[r2SCAN+rVV10] Mo_3/α-cristobalite SiO2(101), Cl coverage 4.9 per nm², most favorable stacked or standing-up configuration: minimum Mo–Mo distance within the cluster = 2.11 angstrom, minimum distance to surface Cl atoms = 2.78 angstrom, sum of the Bader charges of the cluster atoms = 0.13 e, total Hirshfeld spin moment of the cluster = 1.9 Bohr magnetons, cluster–substrate binding energy excluding the relaxation of the detached cluster (positive = bound) = 0.86 eV
[HSE06 on r2SCAN+rVV10 geometries] antipolar orthorhombic (Pbca) ZrO2 with Gd on 6.25% of the cation sites and Nb on 6.25% of the cation sites, stress-free, one quasi-random Zr28Gd2Nb2O64 cell (remark: not checked against measurements; 4f levels left out): HOMO energy relative to the polar Pca2_1 phase, anion-aligned = -0.12 eV, anion-aligned conduction band edge, with the polar Pca21 phase's conduction band edge as zero = -0.10 eV
[HSE06 ΔSCF on r2SCAN geometries] diamond cubic silicon in Fd-3m, complex formed by substitutional Se and a Cl interstitial, charge +1, atom: Se with 6 Si at 2.40 to 2.98 Å and 1 Cl at 2.69 Å, part of the defect (remark: such values missed their lab check, which had only other elements; one k-point can split like atoms by about 0.3 eV; less sure, as charge may have moved towards the hole): Se 3d XPS chemical shift vs. Se on the Si site (q = 0) = 0.07 eV
[HSE06 ΔSCF on r2SCAN+rVV10 geometries] surface-hydroxylated m-HfO2(-111) (2.3 OH_t and 2.3 OH_br per nm²), C atom (in C9H21HfO3; bonded to 3 H and C; one of 6 alike) of the adsorbed product of the step O-H* + Hf(OiPr)4 → O-Hf(OiPr)3* + iPrOH, areal coverage of 0.76 per square nanometer (remark: its lab check passed, but had no case like this; the product may have lower forms): C 1s core-level binding energy (CLBE, from the surface's pre-adsorption vacuum level, aligned to one measured peak) = 289.94 eV
[HSE] an O vacancy with added Se near the interface of amorphous SiO2 on amorphous InGaZnO4 (model 2), 0.5 Å into the amorphous InGaZnO4 from interface 1 (remark: one site in one model; a metastable level; includes a wider rearrangement of the stack; this method missed its lab check): E(+1/0) − EV, with EV of amorphous InGaZnO4 = 1.17 eV
[r²SCAN] low-density amorphous structure of InGaZnO4 at 5.53 grams per cubic centimetre, Zn atom (bonded to 4 O; 3.97 Å from the defect) at an O vacancy (charge 0; the missing O was bonded to 2 In and 1 Ga; nearest metals Ga at 1.8 Å, In at 1.8 Å, In at 2.7 Å, Ga at 2.9 Å and Zn at 3.3 Å) (remark: not checked against measurements; a learned potential made the glass; with the core hole its sign may differ): Zn 1s XPS binding energy shift (initial-state approximation) referenced to the mean of all Zn sites in the defect-free film = 0.06 eV, initial-state Zn 1s core-level binding energy shift relative to the same atom in the defect-free structure = -0.05 eV
[r2SCAN on r2SCAN+rVV10 geometries] Mo(110) with half a monolayer of O adsorbed at three-fold hollows in a (2×1) pattern, C atom (bonded to 3 H and N; one of 2 alike) of intact adsorbed 1,3-dimethylimidazol-2-ylidene, areal coverage of 0.89 per square nanometer: C Bader charge (ground state) = 0.32 e, Bader charge on core-ionised C, counting the hole's positive charge = -0.79 e, screening electrons gained by the adsorbate with the core hole (Bader count, which overstates charge transfer) = 0.39, range of initial-state C 1s core-level shifts among like atoms (max − min) = 0.14 eV
[r2SCAN+rVV10] OH-terminated amorphous Al2O3 (7.2 OH nm⁻²), tetrakis(dimethylamido)molybdenum adsorbed, 1.11 nm² periodic slab model (remark: a lower, reacted state exists; a structure isn't fully relaxed; one patch of a glass that a learned potential made; the slab has a lower form): shortest N–Al distance between the molecule and the surface (N in the molecule, Al in the surface) = 1.99 angstrom, shortest N–H distance between the molecule and the surface (N in the molecule, H in the surface) = 2.12 angstrom, largest Mo-N bond stretch on adsorption = 12 %, net charge of the adsorbed molecule by Bader charge analysis = 0.02 e
[HISS] near-interface Si dangling bond with two O and one Si back-bonds at SiO2 on Si(001) (model 2), 0.9 Å into the amorphous SiO2 from interface 1, total charge -1, reaction: Si-H + H in a bond of the channel → bare Si + H2 (remark: one path at one site in one model; the bonds that change differ from those named; an end point may not be fully relaxed; more than one step, with one saddle converged; the path dips below its end; the same calculation in HSE06 missed its lab check): Ea,rev = 0.44 eV
[non-spin-polarized r2SCAN+rVV10//rev-vdW-DF2] reaction cyclo[CH(SiCl)CHCHCHCH]* → (Cp)* + SiCl* on TaSi2(10-12) (remark: the same calculation in rev-vdW-DF2 missed its lab check; these minima needn't be the lowest): forward reaction barrier relative to the local minimum directly before the TS = 0.183 eV, reverse activation barrier from the local minimum immediately after the transition state = 0.133 eV
[GGA-PBEsol] monoclinic (P21/c) Hf0.5Zr0.5O2 with Y on 6.25% of the cation sites and compensating vacancies on 1.56% of the O sites, clamped to the polar phase's (001) plane at +3% biaxial strain, in its own lowest orientation, one quasi-random Hf15Zr15Y2O63 cell (remark: not checked against measurements): relative energy with respect to the ferroelectric Pca2_1 film = -109.0 meV per formula unit
[r²SCAN] a-InGaZnO (In:Ga:Zn = 10:1:1), In atom (bonded to 5 O at 2.10 to 2.22 Å), no defects, quench #1 (remark: such values missed their lab check, which had only other elements; a learned potential made the glass): ¹¹⁵In NQCC (C_Q) = -117 MHz, quadrupolar asymmetry parameter ηQ = 0.69
[LDA] perovskite KNbO3, stress-free, space group R3m, pseudocubic axes a ≤ b ≤ c (remark: not checked against measurements; one mode may be slightly unstable): mean bridging-anion bond angle between neighbouring octahedra = 173.4 degrees, largest absolute difference between a cell angle and 90° = 0.1 degrees
[r²SCAN] a-InGaZnO (In:Ga:Zn = 5:1:6), O atom (bonded to 3 In and 1 Zn; 2.40 Å from the defect) at interstitial H (charge -1; as H on metal; nearest metals Zn at 1.6 Å, Zn at 1.7 Å, In at 2.7 Å, In at 3.4 Å and Ga at 3.6 Å) (remark: not checked against measurements; a learned potential made the glass; usually not the lowest form at this charge; includes a lasting rearrangement of the glass; without the cell's charged background, about 0.2 eV higher per unit of positive charge; with the core hole its sign may differ): O 1s XPS binding energy shift (initial-state approximation) referenced to the mean of all O sites in the defect-free film = -0.13 eV, initial-state O 1s core-level binding energy shift relative to the same atom in the defect-free structure = -0.50 eV
[rev-vdW-DF2] Mo(CO)6* on Si-terminated tetragonal MoSi2(112) with Mo* preadsorbed at 19.4 nm⁻², periodic surface cell of 1.65 square nanometres (remark: an adsorbed state may be short-lived): total net Bader charge summed over the adsorbate atoms = -3.59 e, adsorption-induced work function shift Δφ = 0.65 eV, highest harmonic vibrational frequency of the adsorbate = 1993 1/cm
[r2SCAN-D4//ωB97X-D3(BJ)] the gas-phase dissociative ionization e⁻ + NbFCl4 → NbCl4⁺ + F + 2 e⁻ (remark: not checked against measurements): thermodynamic energy threshold E_thr at 0 K = 12.35 eV